Computed values

- intermetallic GdTi2Ir2 [I4/mmm]: r2SCAN volume 19.3 Å3/atom
- intermetallic FeRuPt [I4mm]: PBEsol (remark: not the ground state) formation energy from the elements -0.01 eV atom⁻¹